DFT results

- marcasite-type osmium diphosphide (Pnnm): r2SCAN electron band mass 0.80 m₀
- sphalerite zinc telluride: PBEsol ρ_calc 5.726 g/cm3, ⟨dNN⟩ 2.629 Å, unit cell dimension a 6.072 Å, Te-site bond length averaged over the 4 nearest neighbours 2.629 Å; vs experiment: density 5.636 g/cm³ (cubic, single crystal, 298 K), a = 6.102 Å (sphalerite, 298 K)